Simulation summary

Sr$_{3}$Ag$_{2}$ (R-3), $\mathrm{Va_{Ag}}^{×}$ center, 30-atom host supercell by GGA-PBEsol => electronic DOS in a window of about ±0.4 eV centered on the Fermi energy 0.763 states/eV per atom